Within HSE06, Si_{i} in 4H-SiC (4H polytype, charge +3, spin 1/2, about C3v symmetry, nucleus: C with 4 Si at 1.88 to 1.90 Å, 4.47 Å from the atom with the most spin) (remark: this charge is never the stable one) is found to have an isotropic ¹³C hyperfine coupling a of 5.86 MHz, an axial ¹³C hyperfine coupling b (A∥ = a + 2b) of 0.33 MHz, a net spin on the atom (in its Voronoi cell) of 0.002 electrons and a net s spin on the atom (in its PAW sphere) of 0.001 electrons.